DFT results

r2SCAN on HSE06 geometries predicts that Se on Si's site next to interstitial Cl in diamond cubic Si [Fd-3m] (charge 0, spin 1/2, about Cs symmetry, nucleus: Cl with 1 Si at 2.06 Å, part of the defect, 3.03 Å from the atom with the most spin) (remark: probably depends on the cell's size; sensitive to the k-mesh; rough, as it's sensitive to the k-mesh; the isotropic part lacks core polarization; in a test radical the isotropic part was over 25% off the all-electron value) has an isotropic ³⁵Cl hyperfine coupling a of 10.8 MHz and an axial ³⁵Cl hyperfine coupling b (A∥ = a + 2b) of 1.09 MHz.
r2SCAN on HSE06 geometries predicts that the Cl_O-Si_Al associate in sapphire (Al2O3) (charge -1, spin 1/2, about C1 symmetry, nucleus: Cl with 3 Al at 2.13 to 2.22 Å, part of the defect, 2.71 Å from the atom with the most spin) (remark: the isotropic part lacks core polarization; in a test radical the isotropic part was over 25% off the all-electron value) has an isotropic ³⁵Cl hyperfine coupling a of 46.8 MHz and an axial ³⁵Cl hyperfine coupling b (A∥ = a + 2b) of 4.49 MHz.